First-principles data

formula; symmetry; system; method; remark; result
La2Ni3IrSn4; P-4m2; -; PBEsol; -; average DOS within approximately ±0.4 eV of the Fermi level 0.656 states/eV per atom
La2ZnCrO6; R-3; Sb substituting for Zn, 1 in 4; r²SCAN; -; "total spin magnetic moment of the cell 11 μB; highest spin moment of any atom 2.332 μB"
BaCrO4 (100) surface; I41/amd; 7.8 Å thick layer; HSE06; -; surface energy per unit area 0.22 J m⁻²
RhCoAl2 (110) surface; Fm-3m; 16.4 Å thick layer; r²SCAN; -; "mean NN distance 2.477 Å; film thickness measured between the outermost atomic centers 14.58 Å; shortest interatomic distance d_min 2.404 Å"
KMgSbBr4Cl2; C2; -; WC; -; E_form -1.38 eV atom⁻¹
Ca5In; P4/mmm; Ag atom occupying an In lattice site (AgIn), substituted fraction x = 1/4; r2SCAN+rVV10; -; average DOS within approximately ±0.4 eV of the Fermi level 0.900 states/eV per atom
RhPt3Zn4; P4/mmm; Mg atom occupying a Zn lattice site (MgZn), substituted fraction x = 1/16; r²SCAN; -; "lattice constant a 4.284 Å; lattice parameter c 6.066 Å; ⟨d⟩ from the doped site to its 8 NNs 2.656 Å; volume change per atom 0.479 %"
InSbSTe2; P1; neutral Sb-on-S antisite (6-fold site), 30-atom cell, from the pure elements; MS0; doubtful: it includes the strain energy of another functional's geometry; ΔE_f 1.11 eV
CaZr3N4; P63/mmc; -; r²SCAN; -; "lattice constant a 3.266 Å; lattice parameter c 21.88 Å"
LaH2Br; C2/m; -; HSE06+D3; -; calculated band gap 3.19 eV
Sc5ZrIn4 (110) surface; P4/mmm; 9.3 Å thick layer; HSE12s; doubtful: it includes the strain energy of another functional's geometry; surface energy per unit area 1.08 J m⁻²
BaGeP2; I-42d; -; PBEsol+D3(BJ); -; E_form -0.64 eV atom⁻¹